Relaxed structures from a DFT study of a vacancy of Ga next to interstitial H in GaAs (F-43m)

They can include metastable forms and reference structures, such as a clean host or a free molecule. Learned potentials proposed many of the starting structures, and made any amorphous part.

A periodic cell (As128Ga127H), relaxed in r2SCAN:
256
Lattice="-11.3358 11.3358 11.3358 11.3358 -11.3358 11.3358 11.3358 11.3358 -11.3358" pbc="T T T"
Ga 11.33 11.333 -11.332
As 9.912 12.749 -9.914
Ga 11.33 8.504 -8.5
As 12.752 7.085 -7.085
As 9.911 9.912 -7.089
As 7.027 12.665 -7.029
Ga 5.674 5.681 -5.673
Ga 11.33 5.672 -5.671
Ga 8.465 8.528 -5.652
Ga 14.167 8.501 -5.667
Ga 11.323 11.33 -5.674
Ga 8.467 14.12 -5.69
Ga 5.665 16.999 -5.667
H 5.02 11.997 -5.009
As 7.016 9.984 -4.352
As 7.084 4.252 -4.253
As 12.75 4.252 -4.251
As 9.912 7.089 -4.255
As 12.75 9.919 -4.253
As 9.914 12.75 -4.253
As 4.15 12.865 -4.14
Ga 5.697 8.534 -2.892
Ga 8.462 11.311 -2.889
Ga 5.671 2.835 -2.836
Ga 11.338 2.832 -2.834
Ga 17.006 2.832 -2.833
Ga 8.5 5.671 -2.838
Ga 14.169 5.666 -2.835
Ga 11.328 8.503 -2.839
Ga 5.695 14.212 -2.792
Ga 2.832 17.011 -2.832
As 1.415 1.416 -1.416
As 7.086 1.415 -1.418
As 12.756 1.415 -1.415
As 18.42 1.414 -1.416
As 15.586 4.247 -1.416
As 4.25 4.252 -1.421
As 9.92 4.25 -1.418
As 1.42 7.085 -1.421
As 7.084 7.094 -1.431
As 12.751 7.084 -1.419
As 4.264 9.907 -1.426
As 9.905 9.92 -1.432
As 7.095 12.743 -1.422
As 1.403 12.755 -1.404
As 4.248 15.606 -1.398
As 1.415 18.423 -1.415
Ga 5.669 -0.001 0
Ga 11.351 -0.002 0.012
Ga 17.01 -0.005 0.013
Ga 2.833 2.833 -0.002
Ga 8.503 2.833 -0.001
Ga 14.176 2.825 0.007
Ga 19.836 2.829 0.003
Ga 0 5.667 -0.001
Ga 5.665 5.673 -0.01
Ga 11.336 5.667 -0.001
Ga 17.001 5.659 0.005
Ga 2.839 8.5 -0.005
Ga 8.499 8.503 -0.009
Ga -0.01 11.334 0.009
Ga 5.664 11.337 -0.006
Ga 11.327 11.339 -0.011
Ga 2.832 14.171 0.006
Ga -0.003 17.006 0.002
As 1.416 -1.418 1.418
As 7.087 -1.417 1.418
As 12.774 -1.414 1.435
As 18.418 -1.428 1.426
As 4.252 1.417 1.416
As 9.922 1.415 1.417
As 15.587 1.406 1.428
As 1.416 4.249 1.416
As 12.755 4.248 1.417
As 18.42 4.239 1.425
As 7.086 4.254 1.411
As -1.417 7.082 1.417
As 4.251 7.083 1.416
As 9.918 7.085 1.414
As 1.419 9.917 1.414
As 7.084 9.919 1.413
As 12.748 9.918 1.41
As -1.423 12.754 1.422
As 4.252 12.752 1.417
As 1.415 15.588 1.419
As -1.418 18.42 1.417
Ga 5.669 -2.83 2.838
Ga 11.349 -2.833 2.835
Ga 2.832 0.001 2.834
Ga 8.506 -0.003 2.836
Ga -0.006 2.829 2.835
Ga 5.667 2.835 2.831
Ga 11.344 2.825 2.835
Ga -2.837 5.66 2.835
Ga 2.833 5.665 2.834
Ga 8.503 5.666 2.832
Ga 14.173 5.665 2.832
Ga 0 8.5 2.834
Ga 5.669 8.501 2.832
Ga 11.335 8.502 2.831
Ga -2.837 11.335 2.837
Ga 2.834 11.334 2.834
Ga 8.502 11.334 2.832
Ga -0.002 14.171 2.836
Ga 5.669 14.17 2.833
Ga 2.833 17.005 2.836
Ga 16.956 -2.785 2.885
Ga 14.248 -0.058 2.893
Ga 19.804 0.011 2.859
Ga 17.028 2.781 2.864
As 18.419 -4.243 4.241
As 7.087 1.417 4.249
As 12.768 1.398 4.239
As 9.923 4.247 4.249
As 15.598 4.244 4.24
As 7.086 7.084 4.25
As 12.754 7.083 4.249
As 4.251 9.916 4.25
As 9.919 9.918 4.25
As 7.087 12.753 4.25
As -1.419 15.587 4.25
As 7.087 -4.251 4.251
As 12.773 -4.234 4.254
As 4.25 -1.415 4.253
As 9.927 -1.416 4.252
As 1.414 1.414 4.252
As -1.429 4.238 4.251
As 4.252 4.249 4.251
As -4.252 7.082 4.251
As 1.413 7.079 4.25
As -1.416 9.918 4.25
As -4.253 12.753 4.253
As 1.417 12.752 4.25
As 4.252 15.586 4.251
As 15.757 -1.292 4.378
Ga 14.248 -2.777 5.608
Ga 14.133 2.868 5.64
Ga 5.669 -5.668 5.667
Ga 11.351 -5.657 5.666
Ga 8.506 -2.833 5.665
Ga 5.667 0.001 5.669
Ga 11.345 0.003 5.672
Ga 2.832 2.831 5.666
Ga 8.502 2.834 5.667
Ga -0.007 5.659 5.671
Ga 5.668 5.667 5.668
Ga 11.325 5.678 5.666
Ga -2.834 8.501 5.666
Ga 2.833 8.498 5.669
Ga 8.498 8.505 5.667
Ga -5.669 11.336 5.669
Ga 0.001 11.334 5.668
Ga 5.667 11.337 5.668
Ga -2.834 14.171 5.669
Ga 2.833 14.17 5.667
As 7.086 -7.086 7.083
As 12.756 -7.083 7.083
As 4.251 -4.253 7.084
As 9.922 -4.251 7.083
As 15.587 -4.24 7.074
As 7.087 -1.419 7.085
As 12.769 -1.43 7.065
As 4.251 1.418 7.086
As 9.919 1.416 7.084
As -4.241 4.248 7.076
As 1.417 4.249 7.085
As 7.085 4.25 7.084
As 12.738 4.266 7.087
As -7.084 7.086 7.084
As -1.416 7.086 7.085
As 4.252 7.084 7.085
As 9.912 7.09 7.087
As -4.248 9.918 7.086
As 1.419 9.918 7.085
As 7.083 9.921 7.086
As -7.086 12.753 7.086
As -1.415 12.751 7.085
As 4.25 12.754 7.085
Ga 11.337 -8.502 8.5
Ga 8.503 -5.669 8.5
Ga 14.176 -5.661 8.493
Ga 5.667 -2.837 8.502
Ga 11.345 -2.833 8.492
Ga 2.832 -0.002 8.499
Ga 8.502 -0.001 8.502
Ga 14.134 -0.029 8.534
Ga -0.004 2.831 8.499
Ga 5.667 2.836 8.504
Ga 11.329 2.835 8.503
Ga -2.831 5.667 8.5
Ga 2.835 5.667 8.503
Ga 8.498 5.669 8.504
Ga -5.667 8.502 8.502
Ga 0.004 8.502 8.504
Ga 5.666 8.502 8.505
Ga 11.334 8.504 8.503
Ga -8.503 11.335 8.503
Ga -2.829 11.335 8.505
Ga 2.838 11.333 8.505
Ga 8.502 11.337 8.503
As 9.92 -7.086 9.918
As 7.086 -4.256 9.921
As 4.251 -1.417 9.917
As 9.923 -1.419 9.915
As 1.417 1.417 9.916
As 7.085 1.416 9.918
As -1.416 4.25 9.918
As 4.252 4.254 9.922
As 9.916 4.253 9.921
As -4.249 7.085 9.919
As 1.42 7.085 9.92
As 7.084 7.085 9.92
As -7.084 9.919 9.919
As -1.409 9.919 9.925
As 4.253 9.919 9.923
As 9.916 9.918 9.92
Ga 2.832 -2.833 11.332
Ga 8.503 -2.836 11.334
Ga 5.668 0 11.335
Ga -2.832 2.831 11.334
Ga 2.835 2.835 11.335
Ga 8.499 2.835 11.337
Ga -5.666 5.681 11.349
Ga 0.002 5.669 11.337
Ga 5.667 5.676 11.344
Ga -8.503 8.504 11.337
Ga -2.83 8.502 11.337
Ga 2.837 8.501 11.345
Ga 8.496 8.505 11.342
As 4.251 -4.251 12.751
As 7.086 -1.418 12.751
As -1.416 1.417 12.753
As 4.252 1.417 12.752
As -4.249 4.251 12.752
As 1.419 4.252 12.753
As 7.085 4.252 12.753
As -7.086 7.092 12.76
As -1.413 7.086 12.754
As 4.257 7.094 12.763
Ga 5.669 -2.835 14.168
Ga 2.832 0.002 14.165
Ga 0.003 2.836 14.17
Ga 5.666 2.837 14.17
Ga -2.83 5.669 14.17
Ga 2.837 5.676 14.169
Ga 8.496 5.674 14.173
As 4.25 -1.418 15.584
As 1.418 1.417 15.586
As -1.409 4.257 15.587
As 4.253 4.255 15.587
Ga 2.833 -2.834 17.002
Ga 0.001 0 17.002
Ga -2.829 2.837 17.003
Ga 2.838 2.837 17.001
As 1.417 -1.417 18.42
As -1.416 1.417 18.419

A periodic cell (As128Ga127H), relaxed in HSE06:
256
Lattice="-11.367 11.367 11.367 11.367 -11.367 11.367 11.367 11.367 -11.367" pbc="T T T"
As 12.787 7.102 -7.105
As 9.948 9.937 -7.113
Ga 5.688 5.689 -5.685
Ga 8.516 8.508 -5.714
Ga 14.207 8.524 -5.684
Ga 11.362 11.361 -5.689
Ga 8.513 14.193 -5.672
As 12.786 4.261 -4.262
As 9.942 7.101 -4.264
As 15.628 7.103 -4.262
As 7.128 9.91 -4.263
As 12.785 9.946 -4.265
As 4.161 12.901 -4.152
Ga 5.663 8.519 -2.865
Ga 8.512 11.38 -2.859
Ga 5.684 2.84 -2.841
Ga 17.051 2.842 -2.843
Ga 8.521 5.68 -2.846
Ga 14.207 5.681 -2.842
Ga 11.362 8.525 -2.848
Ga 5.703 14.253 -2.799
As 7.105 1.419 -1.42
As 12.788 1.418 -1.42
As 4.259 4.263 -1.425
As 9.945 4.262 -1.422
As 15.626 4.258 -1.419
As 7.102 7.107 -1.428
As 12.783 7.104 -1.423
As 4.262 9.941 -1.423
As 9.936 9.944 -1.428
As 7.105 12.789 -1.415
As 4.255 15.65 -1.4
Ga 5.684 -0.001 0.001
Ga 11.386 -0.004 0.018
Ga 17.055 -0.002 0.007
Ga 2.84 2.841 -0.002
Ga 8.527 2.838 0.001
Ga 14.21 2.832 0.005
Ga 19.888 2.838 -0.003
Ga 5.678 5.682 -0.004
Ga 11.365 5.681 -0.001
Ga 17.045 5.68 -0.001
Ga 2.838 8.521 -0.001
Ga 8.518 8.525 -0.003
Ga 14.205 8.526 -0.004
Ga 5.678 11.365 0
Ga 2.837 14.209 0.007
As 1.42 -1.421 1.42
As 7.106 -1.42 1.423
As 12.814 -1.415 1.446
As 4.261 1.421 1.42
As 9.949 1.419 1.422
As 15.616 1.4 1.426
As 21.309 1.42 1.419
As 1.416 4.26 1.42
As 7.104 4.263 1.418
As 12.787 4.259 1.42
As 18.469 4.256 1.424
As 4.259 7.102 1.421
As 9.943 7.104 1.418
As 15.626 7.105 1.418
As 1.418 9.944 1.421
As 7.101 9.946 1.42
As 12.783 9.945 1.416
As 4.261 12.787 1.422
As 1.417 15.631 1.424
Ga 5.685 -2.837 2.847
Ga 11.381 -2.842 2.842
Ga 2.84 0 2.841
Ga 8.53 -0.003 2.845
Ga 19.882 -0.03 2.827
Ga -0.005 2.836 2.842
Ga 5.682 2.841 2.841
Ga 11.377 2.829 2.844
Ga 17.03 2.819 2.838
Ga 2.838 5.68 2.842
Ga 8.526 5.68 2.841
Ga 14.205 5.684 2.837
Ga -0.003 8.523 2.842
Ga 5.682 8.522 2.842
Ga 11.363 8.526 2.839
Ga 2.839 11.364 2.842
Ga 8.523 11.367 2.841
Ga -0.003 14.207 2.843
Ga 5.684 14.209 2.842
Ga 2.841 17.05 2.843
Ga 0.001 19.886 2.836
Ga 16.984 -2.792 2.893
Ga 14.299 -0.075 2.918
As 12.804 1.397 4.25
As 18.494 1.421 4.23
As 7.105 -4.261 4.264
As 12.813 -4.239 4.269
As 4.261 -1.418 4.265
As 9.954 -1.42 4.264
As 1.418 1.419 4.263
As 7.105 1.42 4.261
As -1.43 4.256 4.26
As 4.261 4.261 4.262
As 9.95 4.257 4.26
As 15.628 4.263 4.258
As 1.416 7.1 4.262
As 7.104 7.102 4.262
As 12.784 7.105 4.261
As -1.423 9.945 4.263
As 4.261 9.944 4.262
As 9.944 9.946 4.262
As 1.419 12.786 4.262
As 7.106 12.79 4.263
As -1.425 15.628 4.261
As 4.262 15.629 4.263
As 15.839 -1.273 4.414
Ga 14.298 -2.768 5.608
Ga 5.684 -5.683 5.683
Ga 11.385 -5.666 5.679
Ga 8.53 -2.839 5.681
Ga 5.683 0.002 5.685
Ga 11.376 0.004 5.687
Ga 2.84 2.84 5.683
Ga 8.524 2.842 5.683
Ga 14.163 2.872 5.659
Ga -0.005 5.68 5.688
Ga 5.682 5.683 5.684
Ga 11.354 5.693 5.681
Ga 17.045 5.685 5.682
Ga -2.843 8.525 5.684
Ga 2.839 8.523 5.685
Ga 8.519 8.528 5.683
Ga -5.685 11.367 5.686
Ga 0 11.365 5.684
Ga 5.682 11.369 5.683
Ga -2.842 14.207 5.685
Ga 2.841 14.208 5.683
Ga -0.002 17.046 5.679
H 16.381 0.659 6.33
As 7.105 -7.104 7.103
As 12.787 -7.104 7.102
As 9.949 -4.262 7.102
As 15.616 -4.259 7.084
As 7.105 -1.422 7.104
As 12.805 -1.435 7.08
As -1.415 1.422 7.105
As 4.261 1.422 7.105
As 9.944 1.419 7.103
As -4.261 4.27 7.105
As 1.421 4.263 7.105
As 7.103 4.261 7.103
As 12.77 4.278 7.109
As -1.421 7.107 7.106
As 4.262 7.104 7.104
As 9.938 7.109 7.105
As -4.261 9.946 7.107
As 1.421 9.946 7.105
As 7.1 9.948 7.105
As -7.106 12.788 7.105
As -1.421 12.785 7.105
As 4.261 12.788 7.105
As -4.265 15.626 7.103
Ga 8.527 -5.683 8.522
Ga 14.209 -5.68 8.516
Ga 5.682 -2.843 8.525
Ga 11.377 -2.839 8.513
Ga 2.84 -0.001 8.524
Ga 8.524 -0.001 8.525
Ga 0.002 2.845 8.529
Ga 5.681 2.844 8.527
Ga 11.356 2.843 8.526
Ga -2.838 5.689 8.529
Ga 2.842 5.685 8.528
Ga 8.519 5.684 8.525
Ga 14.204 5.692 8.526
Ga -5.683 8.526 8.526
Ga 0.002 8.526 8.529
Ga 5.679 8.527 8.528
Ga 11.363 8.527 8.525
Ga -8.527 11.366 8.525
Ga -2.836 11.365 8.531
Ga 2.844 11.364 8.529
Ga 8.524 11.368 8.524
Ga 0 14.205 8.526
Ga 14.165 -0.026 8.552
As 12.785 -9.946 9.945
As 9.944 -7.105 9.946
As 7.104 -4.266 9.947
As 12.787 -4.264 9.942
As 4.261 -1.421 9.944
As 9.95 -1.424 9.94
As 1.421 1.421 9.946
As 7.103 1.419 9.945
As -1.42 4.265 9.948
As 4.263 4.266 9.949
As 9.94 4.264 9.947
As -4.262 7.108 9.949
As 1.422 7.106 9.948
As 7.101 7.103 9.944
As 12.783 7.108 9.948
As -7.105 9.947 9.946
As 9.941 9.944 9.945
As 7.102 12.786 9.944
As 12.772 1.425 9.959
As -1.411 9.948 9.956
As 4.262 9.946 9.951
Ga 11.365 -5.684 11.365
Ga 8.526 -2.842 11.363
Ga -0.005 0.005 11.363
Ga 5.682 0 11.366
Ga 11.355 -0.002 11.375
Ga -2.839 2.845 11.371
Ga 2.841 2.844 11.368
Ga 8.52 2.841 11.367
Ga -5.682 5.697 11.381
Ga 0.002 5.686 11.37
Ga 5.679 5.692 11.376
Ga 11.363 5.683 11.367
Ga -8.526 8.527 11.366
Ga -2.838 8.527 11.37
Ga 2.84 8.524 11.377
Ga 8.518 8.523 11.367
Ga 11.364 11.362 11.364
As 9.943 -4.266 12.787
As 7.104 -1.422 12.785
As -1.421 1.422 12.79
As 4.262 1.42 12.787
As 9.939 1.421 12.792
As -4.262 4.265 12.791
As 1.422 4.264 12.789
As 7.101 4.26 12.786
As -7.107 7.112 12.796
As -1.418 7.107 12.791
As 4.265 7.112 12.797
As 9.942 7.101 12.785
As 7.089 9.923 12.788
Ga 8.519 -5.686 14.209
Ga 5.682 -2.841 14.206
Ga 2.839 0.002 14.206
Ga 8.52 -0.001 14.211
Ga 0.002 2.845 14.21
Ga 5.679 2.844 14.211
Ga -2.838 5.686 14.21
Ga 2.84 5.693 14.208
Ga 8.518 5.682 14.207
As 7.101 -4.263 15.629
As 4.261 -1.421 15.628
As 1.421 1.421 15.629
As 7.101 1.421 15.631
As -1.412 4.272 15.631
As 4.262 4.267 15.629
As 7.089 7.102 15.606
Ga 2.839 -2.84 17.048
Ga -0.001 0.001 17.049
Ga -2.836 2.848 17.049
Ga 2.844 2.845 17.048
As 4.261 -4.26 18.471
As 1.419 -1.421 18.47
As -1.422 1.421 18.469
Ga -0.001 2.842 19.889

A periodic cell (As128Ga127H, charge -1, net moment 1 μB), relaxed in HSE06:
256
Lattice="-11.367 11.367 11.367 11.367 -11.367 11.367 11.367 11.367 -11.367" pbc="T T T"
As 9.93 12.77 -9.929
Ga 8.529 11.33 -8.529
As 12.784 7.116 -7.116
As 9.963 9.924 -7.113
As 7.109 12.781 -7.108
Ga 11.375 5.693 -5.695
Ga 8.535 8.528 -5.692
Ga 14.213 8.518 -5.691
Ga 5.683 11.365 -5.683
Ga 11.362 11.364 -5.697
Ga 8.526 14.201 -5.685
Ga 5.678 17.053 -5.678
As 12.787 4.264 -4.266
As 4.265 7.103 -4.265
As 9.949 7.103 -4.265
As 15.631 7.1 -4.26
As 7.107 9.944 -4.264
As 4.262 12.79 -4.262
As 9.947 12.784 -4.262
As 7.103 15.628 -4.264
As 4.257 18.474 -4.256
Ga 2.844 5.681 -2.844
Ga 8.531 5.684 -2.845
Ga 14.211 5.68 -2.842
Ga 5.686 8.526 -2.843
Ga 11.37 8.527 -2.847
Ga 2.84 11.368 -2.84
Ga 8.523 11.368 -2.842
Ga 5.676 14.216 -2.837
Ga 2.819 17.081 -2.819
As 1.528 1.531 -1.527
As 4.281 4.272 -1.423
As 9.948 4.261 -1.421
As 15.631 4.256 -1.422
As 1.421 7.099 -1.421
As 7.112 7.109 -1.423
As 12.789 7.103 -1.422
As 4.262 9.945 -1.42
As 9.949 9.948 -1.422
As 1.421 12.792 -1.421
As 7.1 12.79 -1.42
As 4.254 15.641 -1.42
As 1.407 18.514 -1.406
Ga 5.671 0.002 -0.004
Ga 11.367 0.001 -0.001
Ga 17.064 -0.003 0.005
Ga 8.525 2.84 -0.001
Ga 14.21 2.839 0.003
Ga 19.896 2.798 -0.02
Ga 2.889 2.859 0.029
Ga 0.002 5.671 -0.002
Ga 5.697 5.689 0
Ga 11.367 5.684 0.001
Ga 17.054 5.673 -0.002
Ga 2.842 8.521 0
Ga 8.53 8.528 0.001
Ga 0.002 11.368 -0.001
Ga 5.682 11.367 0.003
Ga 2.838 14.218 0.004
Ga 8.52 14.211 0.003
Ga -0.003 17.08 0.004
Ga 2.745 19.972 0.089
As 1.257 -1.242 1.304
As 7.097 -1.422 1.42
As 12.789 -1.419 1.419
As 4.253 1.392 1.445
As 9.946 1.42 1.423
As 15.63 1.417 1.421
As 18.48 4.245 1.417
As 1.423 4.254 1.425
As 7.104 4.257 1.423
As 12.787 4.262 1.423
As -1.419 7.096 1.419
As 4.264 7.1 1.421
As 9.946 7.104 1.423
As 15.633 7.098 1.422
As 1.419 9.943 1.42
As 7.105 9.945 1.422
As -1.417 12.791 1.418
As 4.26 12.79 1.42
As 9.944 12.787 1.422
As 1.419 15.641 1.419
As -1.415 18.508 1.415
Ga 11.366 -2.839 2.837
Ga 2.788 -0.103 2.799
Ga 8.52 -0.004 2.84
Ga 14.209 0.001 2.845
Ga 0.021 2.798 2.838
Ga 5.677 2.827 2.838
Ga 11.364 2.844 2.847
Ga 17.052 2.834 2.842
Ga -2.838 5.669 2.838
Ga 2.843 5.676 2.844
Ga 8.524 5.679 2.843
Ga 14.207 5.683 2.846
Ga -0.001 8.52 2.841
Ga 5.683 8.522 2.843
Ga 11.365 8.526 2.848
Ga -2.835 11.368 2.836
Ga 2.84 11.366 2.84
Ga 8.528 11.363 2.847
Ga 0.005 14.217 2.838
Ga 5.683 14.209 2.843
Ga -2.822 17.075 2.822
Ga 2.844 17.062 2.844
Ga 0.079 19.953 2.773
As 4.268 -1.423 4.268
As 9.946 -1.422 4.263
As 15.632 -1.423 4.26
As 1.445 1.394 4.259
As 7.106 1.418 4.265
As 12.787 1.423 4.267
As -1.416 4.245 4.254
As 4.263 4.255 4.263
As 9.948 4.269 4.271
As 15.631 4.261 4.264
As -4.261 7.096 4.261
As 1.421 7.1 4.262
As 7.104 7.101 4.262
As 12.787 7.104 4.267
As -1.421 9.943 4.262
As 4.26 9.944 4.26
As 9.947 9.945 4.271
As -4.254 12.79 4.255
As 1.42 12.789 4.26
As 7.102 12.785 4.261
As -1.419 15.639 4.255
As 4.262 15.629 4.262
As -4.258 18.473 4.258
Ga 8.525 -2.845 5.684
Ga 14.211 -2.841 5.682
Ga 5.683 -0.007 5.683
Ga 11.365 0.001 5.685
Ga 2.838 2.828 5.679
Ga 8.524 2.842 5.684
Ga 14.204 2.849 5.691
Ga 0.002 5.673 5.68
Ga 5.682 5.679 5.682
Ga 11.359 5.7 5.702
Ga -2.844 8.522 5.684
Ga 2.843 8.521 5.683
Ga 8.522 8.518 5.693
Ga 14.195 8.531 5.699
Ga -5.672 11.366 5.672
Ga 0.002 11.366 5.681
Ga 5.684 11.36 5.684
Ga -2.834 14.215 5.675
Ga 2.843 14.208 5.683
Ga 8.529 14.194 5.691
Ga 5.686 17.045 5.685
Ga -5.676 17.054 5.677
As 9.947 -4.267 7.104
As 1.422 -1.423 7.098
As 7.108 -1.423 7.108
As 12.788 -1.422 7.105
As 4.266 1.418 7.106
As 9.947 1.423 7.107
As 1.422 4.256 7.104
As 7.106 4.262 7.105
As 12.787 4.274 7.113
As -1.422 7.098 7.101
As 4.261 7.1 7.103
As 9.952 7.127 7.127
As -4.267 9.942 7.107
As 1.421 9.944 7.104
As 7.099 9.944 7.099
As 12.763 9.932 7.125
As -7.089 12.788 7.09
As -1.42 12.788 7.101
As 4.261 12.785 7.102
As 9.922 12.759 7.115
As -4.257 15.631 7.1
As 7.104 15.622 7.104
Ga 8.524 -5.691 8.524
Ga 5.684 -2.845 8.525
Ga 11.367 -2.846 8.525
Ga 2.84 -0.005 8.52
Ga 8.527 -0.001 8.527
Ga -0.002 2.839 8.524
Ga 5.684 2.841 8.524
Ga 11.364 2.851 8.529
Ga -2.845 5.683 8.527
Ga 2.842 5.68 8.523
Ga 8.523 5.695 8.523
Ga -5.698 8.531 8.54
Ga 0.001 8.522 8.524
Ga 5.692 8.518 8.521
Ga -8.492 11.335 8.493
Ga -2.841 11.366 8.522
Ga 2.847 11.362 8.527
Ga -5.674 14.207 8.521
Ga 0.003 14.209 8.522
Ga 5.688 14.195 8.529
Ga 11.278 8.605 8.623
Ga 8.569 11.263 8.58
As 9.943 -7.113 9.945
As 7.105 -4.267 9.946
As 4.264 -1.423 9.946
As 9.948 -1.424 9.948
As 1.423 1.42 9.945
As 7.107 1.422 9.947
As -1.422 4.262 9.947
As 4.267 4.264 9.947
As 9.948 4.274 9.948
As -4.267 7.105 9.947
As 1.422 7.103 9.946
As -1.422 9.944 9.945
As 4.27 9.944 9.946
As -4.261 12.784 9.946
As 1.422 12.787 9.945
As 7.108 12.761 9.922
As 7.116 7.116 9.951
As -7.124 9.932 9.971
As 10.063 10.125 10.11
H -10.7 12.007 10.702
Ga 8.594 8.586 11.289
Ga 2.844 -2.845 11.366
Ga 8.526 -2.847 11.368
Ga 0.002 0.001 11.367
Ga 5.686 -0.001 11.365
Ga 2.845 2.842 11.364
Ga 8.53 2.85 11.363
Ga -5.702 5.7 11.375
Ga -0.001 5.684 11.367
Ga 5.695 5.693 11.359
Ga -2.847 8.526 11.369
Ga 2.847 8.527 11.364
As 1.422 -1.423 12.789
As 7.105 -1.424 12.788
As 4.266 1.421 12.787
As -4.27 4.269 12.786
As 1.421 4.261 12.786
As 7.112 4.272 12.786
As -7.127 7.127 12.782
As -1.423 7.104 12.788
As 4.265 7.103 12.785
As 7.114 9.924 12.771
Ga 5.683 -2.845 14.211
Ga 2.846 -0.001 14.209
Ga 0.001 2.84 14.209
Ga 5.692 2.848 14.201
Ga -2.842 5.679 14.211
Ga 2.845 5.684 14.203
Ga -5.693 8.518 14.212
Ga 5.692 8.528 14.199
As 4.26 -1.425 15.634
As 1.422 1.417 15.628
As -1.422 4.257 15.631
As 4.267 4.264 15.625
As -4.261 7.101 15.63
As 1.423 7.109 15.622
Ga 2.846 2.84 17.041
Ga 0.001 5.689 17.038
Ga 0.004 0.002 17.063
As 1.423 4.272 18.453
Ga -0.028 2.859 19.845
